Relaxed structures from a DFT study of these cases:
- the sublimation Mg2(C8H11N2)2(tBu)2(s) → Mg2(C8H11N2)2(tBu)2(g) (C8H11N2 has SMILES CC(C)N=Cc1ccc[n-]1); molecular crystal
- the sublimation 1/2 Mg2(C8H11N2)2(tBu)2(s) → MgC12H20N2(g) (C8H11N2 has SMILES CC(C)N=Cc1ccc[n-]1); molecular crystal
- gaseous Mg2(C8H11N2)2(tBu)2 in the saturated vapor over solid Mg2(C8H11N2)2(tBu)2 (C8H11N2 has SMILES CC(C)N=Cc1ccc[n-]1); molecular crystal
- gaseous MgC12H20N2 in the saturated vapor over solid Mg2(C8H11N2)2(tBu)2 (C8H11N2 has SMILES CC(C)N=Cc1ccc[n-]1); molecular crystal
- gaseous Mg2(C8H11N2)2(tBu)2 (C8H11N2 has SMILES CC(C)N=Cc1ccc[n-]1)
- gaseous MgC12H20N2, the monomer of Mg2(C8H11N2)2(tBu)2 (C8H11N2 has SMILES CC(C)N=Cc1ccc[n-]1)

They can include metastable forms, forms that only their symmetry keeps from distorting, and reference structures, such as a clean host or a free molecule. Many lattices were held, and may come from another functional.

The crystal (MgC12H20N2), relaxed in rev-vdW-DF2 with the lattice free:
{"group": "P-1", "cell": {"a": 8.478, "b": 8.883, "c": 9.411, "alpha": 89.05, "beta": 83.08, "gamma": 64.7}, "sites": [["C", "2i", 0.005, 0.7128, 0.7348], ["C", "2i", 0.0884, 0.1407, 0.7125], ["C", "2i", 0.0987, 0.716, 0.8632], ["C", "2i", 0.1364, 0.5808, 0.6237], ["C", "2i", 0.143, 0.3379, 0.2151], ["C", "2i", 0.2352, 0.0957, 0.7852], ["C", "2i", 0.3048, 0.9309, 0.5865], ["C", "2i", 0.3735, 0.9621, 0.705], ["C", "2i", 0.3854, 0.8331, 0.0841], ["C", "2i", 0.3975, 0.8287, 0.4613], ["C", "2i", 0.4168, 0.5711, 0.2127], ["C", "2i", 0.434, 0.7354, 0.2194], ["H", "2i", 0.0103, 0.8087, 0.9477], ["H", "2i", 0.0428, 0.7597, 0.2596], ["H", "2i", 0.0787, 0.5759, 0.5255], ["H", "2i", 0.0907, 0.4617, 0.1642], ["H", "2i", 0.1505, 0.5923, 0.9146], ["H", "2i", 0.1828, 0.4534, 0.6678], ["H", "2i", 0.2113, 0.3497, 0.3044], ["H", "2i", 0.2116, 0.746, 0.8322], ["H", "2i", 0.2394, 0.1547, 0.8841], ["H", "2i", 0.2435, 0.2489, 0.1337], ["H", "2i", 0.2475, 0.8659, 0.0689], ["H", "2i", 0.2546, 0.6025, 0.5907], ["H", "2i", 0.2857, 0.5902, 0.189], ["H", "2i", 0.4022, 0.9492, 0.089], ["H", "2i", 0.4272, 0.2949, 0.7697], ["H", "2i", 0.4413, 0.507, 0.3146], ["H", "2i", 0.4623, 0.2557, 0.5369], ["H", "2i", 0.4693, 0.7585, 0.9887], ["H", "2i", 0.4853, 0.5119, 0.8725], ["H", "2i", 0.4908, 0.1037, 0.2733], ["Mg", "2i", 0.077, 0.0542, 0.3692], ["N", "2i", 0.1263, 0.0405, 0.5912], ["N", "2i", 0.3234, 0.8403, 0.3453]]}

A free molecule (24 C, 40 H, 2 Mg and 4 N atoms), relaxed in rev-vdW-DF2:
70
pbc="F F F"
H 2.926 3.352 1.898
H -2.926 -3.352 -1.898
H 1.478 2.251 3.927
H -1.478 -2.251 -3.927
H -0.183 0.013 4.066
H 0.183 -0.013 -4.066
H 2.332 1.902 -0.315
H -2.332 -1.902 0.315
H -2.757 -0.893 3.653
H -3.102 -2.63 3.882
H -3.049 -1.936 2.244
H -1.207 -3.692 1.573
H -1.32 -4.379 3.211
H 0.256 -3.83 2.583
H 2.757 0.893 -3.653
H 3.102 2.63 -3.882
H 3.049 1.936 -2.244
H 1.207 3.692 -1.573
H 1.32 4.379 -3.211
H -0.256 3.83 -2.583
H 2.467 -4.536 -1.136
H 0.943 -3.735 -1.601
H 1.097 -4.497 0
H 3.79 -2.453 -1.661
H 3.362 -0.884 -0.935
H 2.297 -1.622 -2.162
H 2.664 -3.454 1.779
H 3.581 -1.976 1.397
H 3.997 -3.514 0.601
H -2.467 4.536 1.136
H -0.943 3.735 1.601
H -1.097 4.497 0
H -3.79 2.453 1.661
H -3.362 0.884 0.935
H -2.297 1.622 2.162
H -2.664 3.454 -1.779
H -3.581 1.976 -1.397
H -3.997 3.514 -0.601
H -0.691 -2.185 4.21
H 0.691 2.185 -4.21
C 2.236 2.515 1.836
C -2.236 -2.515 -1.836
C 1.48 1.956 2.88
C -1.48 -1.956 -2.88
C 0.009 -0.121 2.988
C -0.009 0.121 -2.988
C 1.935 1.779 0.69
C -1.935 -1.779 -0.69
C 0.747 0.898 2.324
C -0.747 -0.898 -2.324
N -0.371 -1.21 2.377
N 0.371 1.21 -2.377
C -2.586 -1.899 3.241
C -0.822 -3.61 2.603
C 2.586 1.899 -3.241
C 0.822 3.61 -2.603
C 1.635 -3.897 -0.756
C 2.935 -1.842 -1.286
C 3.143 -2.891 0.958
C -1.635 3.897 0.756
C -2.935 1.842 1.286
C -3.143 2.891 -0.958
C -1.089 -2.22 3.176
C 1.089 2.22 -3.176
C 2.17 -2.582 -0.182
C -2.17 2.582 0.182
N 1.011 0.793 0.952
N -1.011 -0.793 -0.952
Mg 0.602 -1.286 0.474
Mg -0.602 1.286 -0.474

A free molecule (12 C, 20 H, 1 Mg and 2 N atoms), relaxed in rev-vdW-DF2:
35
pbc="F F F"
H 4.385 -3.343 1.512
H 3.566 -1.471 3.312
H 2.77 -3.055 -0.657
H 1.488 0.499 3.2
H 0.852 3.251 1.166
H -0.804 3.822 1.516
H -0.498 2.802 0.087
H -2.288 1.126 0.931
H -2.572 2.157 2.355
H -2.137 0.44 2.573
H -1.965 1.043 -3.403
H -0.416 1.63 -2.75
H -1.863 1.58 -1.711
H -0.914 -1.093 -4.169
H -0.016 -2.143 -3.048
H 0.673 -0.58 -3.548
H -2.867 -0.689 -0.992
H -2.121 -2.207 -1.549
H -2.941 -1.139 -2.712
H -0.168 1.922 3.022
C 3.578 -2.624 1.395
C 3.158 -1.661 2.322
C 2.748 -2.482 0.269
C 2.088 -0.971 1.718
C 1.287 0.099 2.193
N 1.845 -1.489 0.449
N 0.325 0.607 1.46
Mg 0.277 -0.458 -0.353
C -0.213 2.974 1.138
C -1.955 1.336 1.961
C -1.313 1.035 -2.499
C -0.264 -1.089 -3.263
C -2.284 -1.147 -1.811
C -0.473 1.719 1.976
C -0.971 -0.402 -2.088

A free molecule (12 C, 20 H, 1 Mg and 2 N atoms), relaxed in rev-vdW-DF2:
35
pbc="F F F"
H -3.827 -2.098 -3.706
H -3.434 0.596 -3.708
H -2.152 -3.101 -1.815
H -1.696 2.268 -2.159
H 0.385 3.785 1.494
H 0.456 2.022 1.733
H -1.115 2.819 1.441
H 2.084 3.602 -0.427
H 1.746 2.518 -1.804
H 2.164 1.836 -0.208
H 3.033 -1.327 2.337
H 2.355 0.22 1.783
H 3.009 -0.94 0.6
H 0.954 -1.855 3.595
H -0.64 -1.887 2.804
H 0.189 -0.334 3.08
H 1.793 -3.189 0.19
H 0.299 -3.568 1.081
H 1.854 -3.496 1.943
H -0.378 3.449 -0.869
C -3.142 -1.531 -3.081
C -2.94 -0.145 -3.082
C -2.279 -2.059 -2.105
C -1.959 0.113 -2.105
C -1.369 1.331 -1.679
N -1.558 -1.079 -1.507
N -0.457 1.354 -0.737
Mg -0.156 -0.626 -0.094
C -0.048 2.826 1.172
C 1.621 2.648 -0.719
C 2.424 -0.854 1.533
C 0.345 -1.387 2.786
C 1.253 -3.015 1.137
C 0.139 2.627 -0.334
C 1.048 -1.523 1.429
